CaPdSn [P4/nmm] / r2SCAN+rVV10 / ΔH_f: -0.77 eV per atom
tetragonal Nb₃Ta₅ [P4/mmm, tetragonal] / r²SCAN / volume per atom: 18.0 Å³/atom